r²SCAN gives Au6CuPd12 (space group R-3, no. 148) a main component Vzz of the EFG tensor at Au of -1.03 ×10²¹ V/m² and a η of the EFG at Au of 0.86.

r²SCAN predicts that AuBa4Sn (space group C2/c, no. 15) has a main component Vzz of the EFG tensor at Au of 28.2 ×10²¹ V/m², a η of the EFG at Au of 0.56, a modulus of the gold nuclear quadrupole coupling e²Qq/h of 373 MHz, a position of the highest-frequency peak in the gold NQR spectrum of 196 MHz and a η of the EFG at Sn of 0.22.

r²SCAN gives AlAu2Mg (space group P4/mmm, no. 123) a main component Vzz of the EFG tensor at Au of -4.52 ×10²¹ V/m² and a η of the EFG at Au of 0.08.

r²SCAN gives AuPtSn2Sr (space group P4/nmm, no. 129) a main component Vzz of the EFG tensor at Au of -4.59 ×10²¹ V/m², a η of the EFG at Au of 0.00, a modulus of the gold nuclear quadrupole coupling e²Qq/h of 60.8 MHz and a position of the highest-frequency peak in the gold NQR spectrum of 30.4 MHz.

r²SCAN predicts that double perovskite IrLiNd2O6 has a main component Vzz of the EFG tensor at Ir of 24.3 ×10²¹ V/m² and a η of the EFG at Ir of 0.20.

r²SCAN predicts that Sr4AgGa (space group P4/mmm) has a main component Vzz of the EFG tensor at Ga of -2.93 ×10²¹ V/m², a η of the EFG at Ga of 0.00, a modulus of the gallium nuclear quadrupole coupling e²Qq/h of 12.1 MHz and a position of the highest-frequency peak in the gallium NQR spectrum of 6.05 MHz.

r²SCAN predicts that AuNZr2 (space group Cmcm, no. 63) has a main component Vzz of the EFG tensor at Au of 26.5 ×10²¹ V/m², a η of the EFG at Au of 0.03, a modulus of the gold nuclear quadrupole coupling e²Qq/h of 351 MHz and a position of the highest-frequency peak in the gold NQR spectrum of 176 MHz.

r²SCAN gives CaIrLa2Sr (space group P4/mmm, no. 123) a main component Vzz of the EFG tensor at La of -7.36 ×10²¹ V/m², a η of the EFG at La of 0.44, a modulus of the lanthanum nuclear quadrupole coupling e²Qq/h of 36.7 MHz and a position of the highest-frequency peak in the lanthanum NQR spectrum of 7.70 MHz.

r²SCAN gives AuLa6Ru3 (space group P2_1/m, no. 11) a main component Vzz of the EFG tensor at Au of -3.70 ×10²¹ V/m², a η of the EFG at Au of 0.13, a modulus of the gold nuclear quadrupole coupling e²Qq/h of 49.0 MHz and a position of the highest-frequency peak in the gold NQR spectrum of 24.6 MHz.

r²SCAN gives In3NiPt2Y3 (space group P-62m, no. 189) a main component Vzz of the EFG tensor at Pt of 36.8 ×10²¹ V/m² and a η of the EFG at Pt of 0.00.

r²SCAN gives PtRh2Ru (space group R-3m, no. 166) a main component Vzz of the EFG tensor at Pt of 1.45 ×10²¹ V/m² and a η of the EFG at Pt of 0.00.

r²SCAN gives Ga5Mg5Pt2 (space group C2/m, no. 12) a main component Vzz of the EFG tensor at Pt of 12.1 ×10²¹ V/m² and a η of the EFG at Pt of 0.48.